Computed values

HSE06 on r2SCAN+rVV10 geometries run on rs-MgO (16-f.u. supercell, 2 Mg replaced with Be), a single unstressed quasi-random cell (remark: not checked against measurements) finished: total energy referenced to 0.875 NaCl-type MgO plus 0.125 wurtzite-type BeO = 183.0 meV per formula unit